{"formula": "hexagonal AgAlO2", "sg": "P63/mmc", "case": "point defect W_Ag, substitution level 1/8", "xc": "r²SCAN", "substitution energy E_sub [eV]": 2.97}
{"formula": "Zr2S3Se", "sg": "C2/m", "case": "P substituting for Se, 1 in 6", "xc": "r2SCAN+rVV10", "substitution energy E_sub [eV]": 2.52}
{"formula": "trigonal InGa3PAs3", "sg": "P3m1", "case": "point defect Te_P, substitution level 1/4", "xc": "DFT-LDA", "remark": "doubtful: it includes the strain energy of another functional's geometry", "substitution energy E_sub [eV]": 0.60}
{"formula": "tetragonal Pd2Au2Al", "sg": "I4/mmm", "case": "point defect Zn_Al, substitution level 1/5", "xc": "HSE", "substitution energy E_sub [eV]": 0.91}
{"formula": "B20 CoSi", "sg": "P213", "case": "point defect Rh_Si, substitution level 1/16", "xc": "PET-MAD-S 1.6 (machine-learned potential)", "substitution energy E_sub [eV]": 1.76}
{"formula": "tetragonal FeSi2", "sg": "P4/mmm", "case": "point defect Co_Si, substitution level 1/16", "xc": "AM05", "remark": "doubtful: it includes the strain energy of another functional's geometry", "substitution energy E_sub [eV]": 1.04}
{"formula": "tetragonal ScPdIn5", "sg": "P4/mmm", "case": "point defect Zr_Sc, substitution level 1/4", "xc": "HSE", "substitution energy E_sub [eV]": 0.48}
{"formula": "tetragonal SrHfO3", "case": "point defect Zr_Hf, substitution level 1/8", "xc": "r²SCAN", "remark": "doubtful", "substitution energy E_sub [eV]": 0.30}